* RbLiCrO4 in P31c: HSE06 calculated bandgap energy 4.51 eV